Q: What does r²SCAN+rVV10 give for the reaction 1/2 F2(g) → F(surface) on initially unpassivated aluminum (110) surface with fluorine adsorbed to an areal density of 6.7 atoms/nm² (0.90 nm² supercell) (remark: this method missed its lab check; a rebuilt layer, which a real surface needn't reach)?
A: The mean reaction energy (from zero up to this coverage) is -4.81 eV and the mean reaction energy (from 4.4 per nm² up to this coverage) is -4.99 eV.

Q: What does RPBE//r²SCAN+rVV10 give for the reaction O(surface) + Br2(g) → 2 Br(surface) + 1/2 O2(g) on rearranged clean β-Ga2O3(010) following O → 2 Br substitution at 0.7 sites/nm² (1.37 nm² supercell) (remark: not checked against measurements; a rebuilt layer, which a real surface needn't reach)?
A: The mean reaction energy (from zero up to this coverage) is -0.98 eV.

Task: estimate the rev-vdW-DF2//r²SCAN+rVV10 result for the reaction HF(g) → F(surface) + 1/2 H2(g) on TiN(100) surface carrying 1.4 adsorbed fluorine atoms per nm², with no adsorbates beforehand (0.71 nm² supercell) (remark: not checked against measurements).
Answer: mean reaction energy (from zero up to this coverage) -1.62 eV

Task: estimate the (RPA+rSE)@PBEsol//r²SCAN+rVV10 result for the reaction HCl(g) → HCl(surface, split or whole) on hydroxylated monoclinic HfO2(-111) with 2.3 terminal and 2.3 bridging OH per nm², after adsorption of 3.1 HCl per nm² (1.31 nm² supercell) (remark: not checked against measurements; a rebuilt layer, which a real surface needn't reach; rSE may overbind here).
Answer: mean reaction energy (from zero up to this coverage) -1.60 eV

Task: estimate the HSE06//r²SCAN+rVV10 result for the reaction HBr(g) → HBr(surface, split or whole) on α-Al2O3(0001) following HBr adsorption on the bare surface to θ = 2.9 nm⁻² (1.37 nm² supercell) (remark: not checked against measurements).
Answer: mean reaction energy (from zero up to this coverage) -1.95 eV and mean reaction energy (from 0.7 per nm² up to this coverage) -1.92 eV

Task: estimate the rev-vdW-DF2//r²SCAN+rVV10 result for the reaction 1/2 F2(g) → F(surface) on (0001) surface of ruthenium with a quarter monolayer of oxygen in a (2×2) array of hcp hollows, following uptake of 15.9 fluorine atoms per square nanometer (1.01 nm² supercell) (remark: r2SCAN+rVV10 missed its lab check; a rebuilt layer, which a real surface needn't reach).
Answer: mean reaction energy (from zero up to this coverage) -2.36 eV and mean reaction energy (from 11.9 per nm² up to this coverage) -1.70 eV

Task: estimate the HSE06//r²SCAN+rVV10 result for the reaction F(g) → F(surface) on 1L-MoS2 after adsorption of 2.9 F/nm² (1.40 nm² supercell) (remark: not checked against measurements; a rebuilt layer, which a real surface needn't reach).
Answer: mean reaction energy (from zero up to this coverage) -1.74 eV

Q: What does rev-vdW-DF2//r²SCAN+rVV10 give for the reaction F(g) → F(surface) on Si(100) slab with F surface coverage of 6.8 atoms per square nanometre, built from the bare p(2×2) surface with buckled dimers (1.18 nm² supercell) (remark: r2SCAN+rVV10 missed its lab check on metals)?
A: The mean reaction energy (from zero up to this coverage) is -5.77 eV.

Q: What does r²SCAN+rVV10 give for the reaction F(g) → F(surface) on Mo(110)-(2×1)-O (0.5 ML, threefold hollow sites) after adsorption of 10.7 F atoms/nm² (1.12 nm² supercell) (remark: this method missed its lab check; a rebuilt layer, which a real surface needn't reach)?
A: The mean reaction energy (from zero up to this coverage) is -4.58 eV.

Task: estimate the (RPA+rSE)@PBEsol//r²SCAN+rVV10 result for the reaction 1/2 Br2(g) → Br(surface) on initially bare Si0.5Ge0.5(100), with buckled dimers (p(2×2)), after adsorbing 4.9 Br per nm² (1.23 nm² supercell) (remark: r2SCAN+rVV10 missed its lab check on metals; one random arrangement of the alloy).
Answer: mean reaction energy (from zero up to this coverage) -2.15 eV

Q: What does r²SCAN+rVV10 give for the reaction 1/2 Cl2(g) → Cl(surface) on initially unpassivated palladium (110) surface with chlorine adsorbed to an areal density of 1.2 atoms/nm² (0.86 nm² supercell) (remark: this method missed its lab check; its electronic state is in doubt; r2SCAN+rVV10's magnetism here may be an artefact)?
A: The mean reaction energy (from zero up to this coverage) is -2.21 eV.

Task: estimate the rev-vdW-DF2//r²SCAN+rVV10 result for the reaction N(g) → N(surface) on initially unpassivated iridium (111) surface with nitrogen adsorbed to an areal density of 3.9 atoms/nm² (0.76 nm² supercell) (remark: r2SCAN+rVV10 missed its lab check).
Answer: mean reaction energy (from zero up to this coverage) -5.32 eV